Calculated properties

Within PBEsol+D3(BJ), a two-dimensional structure of cadmium chloride in R-3m (1 layer thick) is found to have an electron affinity of 3.9 eV.
A (110) slab of zinc-blende cadmium telluride in F-43m (slab thickness = 6.8 Å) was studied in DFT (PBE), where its electron affinity equals 3.8 eV. As measured, CdTe (F-43m) has an electron affinity of 4.28 eV (p-type).
Within DFT (PBE), a (010) slab of AgAlSeTe in Cc (slab thickness = 8.8 Å) is found to have an electron affinity of 3.8 eV.
A (10-10) slab of GaN₃Sc₂ in P-3m1 (slab thickness = 8.1 Å) was studied in DFT (PBEsol), where its electron affinity equals 3.5 eV.
A (11-20) slab of alpha-germanium telluride (slab thickness = 8.3 Å) was studied in DFT (PBEsol), where its electron affinity equals 4.1 eV. In the lab, GeTe (R3m) shows an electron affinity of 4.2 eV (2e+20 carriers per cm³, from Al-Al2O3-GeTe junction, tunnelling).
A (11-20) slab of wurtzite gallium phosphide (slab thickness = 9.6 Å) was studied in DFT (PBE), where its electron affinity equals 3.8 eV. In the lab, GaP (cubic, F-43m) shows an electron affinity of 3.8 eV.
The (11-20) surface of In4GaP5 in R3m (4.1 Å film) was studied in r²SCAN+D3(BJ)-ATM, where its electron affinity equals 3.6 eV.
A (001) slab of θ-aluminum oxide (slab thickness = 21.9 Å) was studied in PBE+D3, where its electron affinity equals 3.7 eV. In experiments on Al2O3 (phase not stated), the electron affinity is 1.92 eV.
Within DFT (r2SCAN), a two-dimensional structure of ordered SnS₁.₅Se₀.₅ is found to have an electron affinity of 5.2 eV.
The (010) surface of Ge4SSeTe2 in Cm (6.0 Å film) was studied in DFT (PBEsol), where its electron affinity equals 4.3 eV.
The (100) surface of orthorhombic ZnSiN2 in Pna21 (10.5 Å film) was studied in HSE06@PBE, where its electron affinity equals 3.1 eV.
Within DFT (r2SCAN), a sheet of WMoO6 in Amm2 (1 layer) (remark: doubtful) is found to have an electron affinity of 8.0 eV.